DFT results

Task: estimate the r²SCAN with HSE06 band edges result for N on S's site in Li2CdSiS4 (Pmn21) (site 2a at 0 0.69 0.34) (remark: further charges may be stable).
Answer: ε(2+/0) − E<sub>v</sub> 0.47 eV, E<sub>c</sub> − ε(2+/0) 3.39 eV, ε(0/-) − E<sub>v</sub> 1.27 eV and E<sub>c</sub> − ε(0/-) 2.60 eV

Q: What does r²SCAN+rVV10 give for the (101) surface of LiEuSb (lithium europium antimonide) (Pnma, No. 62) (terminated by Li over Sb)?
A: The m<sub>loc</sub> of the uppermost Eu sites is 6.89 μ_B.

Q: What does r²SCAN with HSE06 band edges give for a Mg-on-Er substitution in Cl1 Er1 Mo1 O4 (C2/m, No. 12)?
A: The luminescence band width at 300 K for capture of an electron by the defect with charge 0 is 0.67 eV.

Q: What does HSE06 give for the (120) surface of Ca<sub>2</sub>PdO<sub>4</sub> (calcium palladium oxide) (Pbam, No. 55) (terminated by half a layer of Pd over O, from the bulk band edges)?
A: The ionisation energy is 6.25 eV.

Q: What does r²SCAN+rVV10 give for the (0001) surface of ZrS2 (R-3m) (ending in S over Zr, S and S)?
A: The outward relaxation of surface S atoms relative to the slab center is 0.01 angstrom.

Q: What does r2SCAN give for the (010) surface of Mg2In3Sn3 (Pmmm) (ending in half a plane of Mg2Sn2 over In3Sn)?
A: The surface energy γ̄ (mean of top and bottom surfaces) is 0.51 J/m2 and the mean tensile surface stress averaged over in-plane directions is 0.1 N/m.

Q: What does r²SCAN+rVV10 with HSE06 band edges give for an Al-on-Zn substitution in In2 Se1 Te3 Zn1 (P1, No. 1) (in the growth environment that most promotes this defect) (remark: further charges may be stable)?
A: The formation energy (charge +1, Fermi level at VBM) is -0.36 eV and the formation energy (charge 0, Fermi level at VBM) is 1.27 eV.

Task: estimate the HSE06 result for the (001) surface of Tl<sub>4</sub>Nb<sub>2</sub>S<sub>11</sub> (thallium niobium sulfide) (P-1, No. 2) (terminated by S over Tl, from the bulk band edges).
Answer: ionisation energy 5.35 eV

Task: estimate the r²SCAN with HSE06 band edges result for a N-on-Se substitution in Cd1 Cu2 S3 Se1 Si1 (Cm, No. 8) (remark: further charges may be stable).
Answer: no-phonon line energy for electron trapping by the defect in charge state 0 1.53 eV, structural relaxation energy after a defect of charge 0 captures an electron 0.17 eV, average phonon energy for electron capture in charge state 0 46 meV, classical activation energy for non-radiative electron capture by a centre of charge 0 2.70 eV, free-to-bound emission peak (radiative electron capture, initial q = 0) 1.36 eV and luminescence band width at 300 K for capture of an electron by the defect with charge 0 0.25 eV

Q: What does HSE06 give for a H interstitial defect in Ba<sub>2</sub>ZnSb<sub>2</sub> (barium zinc antimonide) (Ibam, No. 72)?
A: The ε(+/-) − E<sub>v</sub> is 0.38 eV and the E<sub>c</sub> − ε(+/-) is 0.42 eV.

Task: estimate the r2SCAN result for the MAB phase manganese aluminum boride(001) surface (terminated by half a layer of AlB<sub>2</sub> over 2 Mn).
Answer: outward relaxation of surface Al atoms relative to the slab center -0.02 angstrom and outward relaxation of surface B atoms relative to the slab center 0.02 angstrom

Task: estimate the PBE0 result for a vacancy of Zr next to interstitial H in HfZrO4 (Pc) (an ordered alloy) (remark: the host may rearrange around v_Zr–H_i(0)).
Answer: ε(0/-) − E<sub>v</sub> 1.98 eV

Q: What does r2SCAN give for the (100) surface of V<sub>3</sub>Te<sub>4</sub> (vanadium telluride) (C2/m, No. 12) (terminated by half a layer of V over Te)?
A: The outward relaxation of surface V atoms relative to the slab center is -0.70 angstrom.

Task: estimate the r²SCAN+U result for a random substitutional alloy of In<sub>0.5</sub>V<sub>1.5</sub>O<sub>3</sub> (C2/c, No. 15).
Answer: E<sub>mix</sub> 39.1 meV/atom, symmetric Margules parameter W 0.521 eV per shared site, net spin magnetic moment per atom 0.00 Bohr magnetons per atom, theoretical density 5.59 g/cm^3 and relative volume deviation from Vegard's law 0.5 %

Task: estimate the HSE06 result for an O vacancy defect in La2 O4 Se1 Si1 (Pbcm, No. 57) (crystallographic site 8e, x/a = 0.23, y/b = 0.58, z/c = 0.03) (remark: further charges may be stable).
Answer: ε(2+/0) − E<sub>v</sub> 0.93 eV, E<sub>c</sub> − ε(2+/0) 2.82 eV, ε(0/2-) − E<sub>v</sub> 3.33 eV and E<sub>c</sub> − ε(0/2-) 0.42 eV

Q: What does r2SCAN give for the (110) surface of cubic Pb2ScTaO6 (Fm-3m) (ending in half a plane of O over Pb2ScTaO2)?
A: The unoccupied surface-state position below the conduction band edge is 0.35 eV and the tensile surface stress τ averaged over in-plane directions is 0.8 N/m.